transition-state theory on optB88-vdW//r2SCAN+rVV10 predicts that the reaction O-H* + HfCp(NMe2)3 → O-Hf(C5H5)(NMe2)2* + HNMe2 (HfCp(NMe2)3 = (cyclopentadienyl)tris(dimethylamido)hafnium) at a full inhibitor layer of butylphosphonic acid (bound by BuPO3H2 + OH* → PC4H10O3* + H2O; 3.4 per nm²), less one molecule per cell, on amorphous SiO2 with 4.1 OH per nm² (1.45 nm² cell, gas at 10 Pa) (remark: not checked against measurements; a spectator ligand has slipped on or left its metal; one patch of a glass that a learned potential made; the slab has a lower form; with estimated vibrations) has a log10 of net reaction events per site per second at 150 °C, disregarding competing reactions of -3.7, a log10 of net reaction events per site per second at 250 °C, disregarding competing reactions of -3.5 and a log10 of net reaction events per site per second at 350 °C, disregarding competing reactions of -3.7. transition-state theory on HSE06-D3(BJ)//r2SCAN+rVV10 gives the reaction [C5H7O2]* + Mo(NtBu)2(NMe2)2 → NMe2* + [C5H7O2]Mo(NtBu)2(NMe2) (Mo(NtBu)2(NMe2)2 = bis(tert-butylimido)bis(dimethylamido)molybdenum) at a full inhibitor layer of acetylacetone (enol) (bound by Hacac + NH2* → C5H7O2* + NH3; 3.4 per nm²), less one molecule per cell, on amorphous Si3N4 with 4.3 NH2 and 4.3 NH per nm² (1.16 nm² cell, gas at 10 Pa) (remark: not checked against measurements; crowded by its periodic images; from a constrained structure, not a true saddle; its edge-sharing tetrahedra may be unusually reactive; one patch of a glass that a learned potential made; the final products' energy is unknown; the slab has a lower form; with estimated vibrations) a log10 of net reaction events per site per second at 150 °C, disregarding competing reactions of -52.6, a log10 of net reaction events per site per second at 250 °C, disregarding competing reactions of -43.6 and a log10 of net reaction events per site per second at 350 °C, disregarding competing reactions of -37.4. transition-state theory on r2SCAN+rVV10 gives the reaction O-H* + MoO2Cl2 → O-MoO2Cl* + HCl at a full inhibitor layer of HCOOH (bound by HCOOH + OH* → CHO2* + H2O; 4.5 per nm²), less one molecule per cell, on amorphous Al2O3 with 7.2 OH per nm² (1.11 nm² cell, gas at 10 Pa) (remark: not checked against measurements; an unconfirmed saddle; one patch of a glass that a learned potential made; the slab has a lower form; with estimated vibrations) a log10 of net reaction events per site per second at 250 °C, disregarding competing reactions of -3.1, a log10 of net reaction events per site per second at 400 °C, disregarding competing reactions of -2.4 and a log10 of net reaction events per site per second at 550 °C, disregarding competing reactions of -2.0. transition-state theory on HSE06-D3(BJ)//r2SCAN+rVV10 predicts that the reaction Hf(NMe2)4 → HfC8H24N4(H)* (in which the surface's O-H bond parts, with what it took from the surface in brackets; Hf(NMe2)4 = tetrakis(dimethylamido)hafnium) at a full inhibitor layer of trimethoxy(propyl)silane (bound by Si(nPr)(OMe)3 + H* → SiC5H13O2* + CH4O; 2.5 per nm²), less one molecule per cell, on amorphous HfO2 surface bearing 6.7 OH groups per nm² (at a gas pressure of 10 Pa, in a 1.19 nm² simulation cell) (remark: not checked against measurements; one patch of a glass that a learned potential made; the product can fall back, so it assumes a further step that takes 1 s; with estimated vibrations) has a log10 of net reaction events per site per second at 150 °C, disregarding competing reactions of -12.1, a log10 of net reaction events per site per second at 250 °C, disregarding competing reactions of -13.8 and a log10 of net reaction events per site per second at 350 °C, disregarding competing reactions of -14.9. transition-state theory on r2SCAN+rVV10 predicts that the reaction Hf(NMe2)4 → C8H23HfN4* + H* (by C-H scission, on the surface's metal atoms; Hf(NMe2)4 = tetrakis(dimethylamido)hafnium) at a full inhibitor layer of butanethiol (bound by BuSH → C4H9S* + ½ H2; 5.6 per nm²), less one molecule per cell, on bare TiN(100) slab (at a gas pressure of 10 Pa, in a 1.78 nm² simulation cell) (remark: not checked against measurements; from a constrained structure, not a true saddle; its electronic state is in doubt; the final products' energy is unknown; the reference layer relaxed to a lower form; with estimated vibrations) has a log10 of net reaction events per site per second at 150 °C, disregarding competing reactions of -39.5, a log10 of net reaction events per site per second at 250 °C, disregarding competing reactions of -33.4 and a log10 of net reaction events per site per second at 350 °C, disregarding competing reactions of -29.2. transition-state theory on r2SCAN+rVV10 gives the reaction Ru(tmm)(CO)3 → Ru(tmm)(CO)2* + CO* (Ru(tmm)(CO)3 = tricarbonyl(trimethylenemethane)ruthenium) at a full inhibitor layer of HCOOH (bound by HCOOH → CHO2* + ½ H2; 7.6 per nm²), less one molecule per cell, on Ru(0001) (clean surface) (at a gas pressure of 10 Pa, in a 1.57 nm² simulation cell) (remark: not checked against measurements; from a constrained structure, not a true saddle; the inhibitors move aside, over an unknown barrier; the product can fall back, so it assumes a further step that takes 1 s; the top may be a constrained point on the way into the layer; with estimated vibrations) a log10 of net reaction events per site per second at 150 °C, disregarding competing reactions of -7.9, a log10 of net reaction events per site per second at 250 °C, disregarding competing reactions of -9.1 and a log10 of net reaction events per site per second at 350 °C, disregarding competing reactions of -9.9. transition-state theory on r2SCAN+rVV10 gives the reaction MoO2Cl2 → MoO2Cl* + Cl* at a full inhibitor layer of bis(dimethylamino)dimethylsilane (bound by SiMe2(NMe2)2 → SiC4H12N* + C2H6N*; 1.3 per nm²), less one molecule per cell, on W(110) (clean surface) (at a gas pressure of 10 Pa, in a 1.48 nm² simulation cell) (remark: not checked against measurements; an upper limit; with estimated vibrations) a log10 of net reaction events per site per second at 250 °C, disregarding competing reactions of 4.2, a log10 of net reaction events per site per second at 400 °C, disregarding competing reactions of 4.2 and a log10 of net reaction events per site per second at 550 °C, disregarding competing reactions of 4.1.